Simulation summary

Formula  Space group  System  Theory  Remark  Result
δ-Al3Pd2  -  vanadium substitutional on palladium, substituted fraction x = 1/18  HSE06  -  DOS near EF (about ±0.4 eV) 0.218 states/eV per atom; degree of spin polarisation around EF -0.50 %; cell spin magnetic moment 3.588 Bohr magnetons; maximum site-projected spin moment 2.716 Bohr magnetons
NbWS3Se  P3m1  P substituting for Se (site 1 of 2), 25% P  HSE06  -  DOS near EF (about ±0.4 eV) 0.403 states/eV per atom
Al4N3P  P3m1  neutral P-on-Al antisite (site 4 of 4), 32-atom cell  PBEsol  -  DOS near EF (about ±0.4 eV) 0.035 states/eV per atom
Co4MnY  F-43m, #216  rhenium substitutional on manganese (Re_Mn), substituted fraction x = 1/4  MS0  -  DOS near EF (about ±0.4 eV) 0.868 states/eV per atom; degree of spin polarisation around EF -32.08 %; maximum site-projected spin moment 3.969 Bohr magnetons
LaCu2GaSn  P4/nmm  neutral Ga-on-Sn antisite, 30-atom cell  SOGGA11  -  DOS near EF (about ±0.4 eV) 0.474 states/eV per atom
MgCu2-type Co2La  -  -  HSE06  -  DOS near EF (about ±0.4 eV) 0.817 states/eV per atom; degree of spin polarisation around EF -54.06 %; highest Gamma-point phonon wavenumber of the calculated cell 179.8 cm^-1; maximum site-projected spin moment 1.568 Bohr magnetons
ordered LaIn0.2Al0.8  P4/mmm, #123  -  r2SCAN+SOC  -  DOS near EF (about ±0.4 eV) 0.463 states/eV per atom
SnGaAg2Sr  Imm2, #44  -  r2SCAN+SOC  -  DOS near EF (about ±0.4 eV) 0.398 states/eV per atom
Al8Cu4Ca  C2/m, #12  -  r2SCAN+SOC  -  DOS near EF (about ±0.4 eV) 0.219 states/eV per atom
AlZnCu2Se4  I-42m, #121  lead substitutional on aluminum (Pb_Al), substituted fraction x = 1/4  PBEsol  -  DOS near EF (about ±0.4 eV) 0.440 states/eV per atom
TaHf3S7Se  P3m1, #156  neutral missing hafnium atom (v_Hf) (site 3 of 3), 36-atom supercell  r²SCAN  -  DOS near EF (about ±0.4 eV) 0.289 states/eV per atom
Bi2Pd4Ba  P42/mnm, #136  antimony substitutional on bismuth (Sb_Bi), substituted fraction x = 1/8  HSE06  -  DOS near EF (about ±0.4 eV) 0.414 states/eV per atom
CuAl2-type In2Ag  -  -  HISS  doubtful  DOS near EF (about ±0.4 eV) 0.303 states/eV per atom
SnAg3  I4/mmm, #139  -  r²SCAN  -  DOS near EF (about ±0.4 eV) 0.267 states/eV per atom
Ge3C2  I-4m2  In substituting for Ge (site 1 of 4), 3.33% In  r2SCAN+SOC  -  DOS near EF (about ±0.4 eV) 0.080 states/eV per atom
CoTaZrSi2  I-4m2, #119  iron substitutional on cobalt (Fe_Co), substituted fraction x = 1/5  r²SCAN  -  DOS near EF (about ±0.4 eV) 0.546 states/eV per atom; degree of spin polarisation around EF 4.09 %; cell spin magnetic moment 10.73 Bohr magnetons; maximum site-projected spin moment 2.564 Bohr magnetons
L12 Rh3Ti  -  -  LDA  -  DOS near EF (about ±0.4 eV) 0.914 states/eV per atom
SnGa2La5  I4/mcm, #140  neutral antisite tin on the gallium sublattice (Sn_Ga), 32-atom supercell  r2SCAN+SOC  -  DOS near EF (about ±0.4 eV) 0.959 states/eV per atom
Mo2RuAl5  P4/mmm  -  WC  -  DOS near EF (about ±0.4 eV) 0.721 states/eV per atom
RuCoAl2  P4mm  -  MVS  -  DOS near EF (about ±0.4 eV) 0.597 states/eV per atom
Ag2Au10La  P-1, #2  lithium substitutional on silver (Li_Ag), substituted fraction x = 1/4  PBEsol  -  DOS near EF (about ±0.4 eV) 0.296 states/eV per atom
Pt2Ge  I4/mmm, #139  aluminum substitutional on germanium (Al_Ge), substituted fraction x = 1/8  SCAN+rVV10  -  DOS near EF (about ±0.4 eV) 0.284 states/eV per atom
Sc5Ge2Te2  Cmce, #64  neutral missing scandium atom (v_Sc) (14-fold site), 36-atom supercell  HISS  -  DOS near EF (about ±0.4 eV) 0.551 states/eV per atom
ordered Sn0.5Ge0.2Si0.3  Imm2, #44  neutral missing germanium atom (v_Ge) (site 2 of 2), 30-atom supercell  r²SCAN  -  DOS near EF (about ±0.4 eV) 0.220 states/eV per atom
Ir5Ca2B4  Fmmm, #69  nickel substitutional on iridium (Ni_Ir) (site 3 of 3), substituted fraction x = 1/15  PBEsol  -  DOS near EF (about ±0.4 eV) 0.290 states/eV per atom
Cr3CN  Cmcm, #63  oxygen substitutional on nitrogen (O_N), substituted fraction x = 1/6  PBEsol  doubtful: the cell isn't fully relaxed  DOS near EF (about ±0.4 eV) 0.800 states/eV per atom
Mo2WTi2Ta  P4/mmm, #123  -  vdW-DF3-opt1  -  DOS near EF (about ±0.4 eV) 1.275 states/eV per atom
Heusler Co2MnGe  -  antimony substitutional on germanium (Sb_Ge), substituted fraction x = 1/8  r²SCAN  -  DOS near EF (about ±0.4 eV) 0.358 states/eV per atom; degree of spin polarisation around EF 58.09 %; cell spin magnetic moment 41.1 Bohr magnetons; maximum site-projected spin moment 3.328 Bohr magnetons
GaAl3N2Sb2  Cmm2  Se substituting for Sb, 1 in 8  r2SCAN+SOC  -  DOS near EF (about ±0.4 eV) 0.203 states/eV per atom
Co4Fe5Si3  Imm2, #44  -  PBEsol  -  DOS near EF (about ±0.4 eV) 0.629 states/eV per atom; Hill shear modulus 111.7 GPa; E_VRH 290.2 GPa; maximum site-projected spin moment 2.693 Bohr magnetons; energy of mixing ΔE_mix (reference states: Fe3Si and Co3Si, both in space group Fm-3m) -73.72 meV/atom; Poisson's ratio νH in the Hill approximation 0.299
AlBaP2O8  P-3m1, #164  -  HSE06  -  DOS near EF (about ±0.4 eV) 0.433 states/eV per atom
SnTi3  Pm-3m, #221  zinc substitutional on tin (Zn_Sn), with 12.5% zinc  r²SCAN  -  DOS near EF (about ±0.4 eV) 1.321 states/eV per atom